Simulation summary

| crystal | case | functional | electric dipole moment [D] |
|---|---|---|---|
| gaseous GeCl2(py) | name: dichloro(pyridine)germanium | ωB97M-V without VV10//ωB97X-D3(BJ) | 7.77 |